Calculated properties

crystal & functional & remark & work function [eV] \\
\hline
Cu(100) with a quarter monolayer of N & PBEsol & the added element's arrangement is assumed & 5.04 \\